Computed values

pristine Pt(111), surface Pt atom (bonded to 9 Pt, and to Cl of the adsorbate; level with the adsorbate-free surface's top heavy atom; one of 5 alike) beside the adsorbed product of the step MoOCl4 → MoOCl3* + Cl*, surface coverage 0.94 nm⁻² | RPBE ΔSCF on r2SCAN+rVV10 geometries (remark: its lab check passed, but had no case like this; the program warned about the relaxation's electronic state; the product may have lower forms) | core-level Pt 4f7/2 binding energy (from the Fermi level, calibrated to one measured line) 70.97 eV | core-level Pt 4f7/2 binding-energy shift (relative to the substrate's own line) -0.09 eV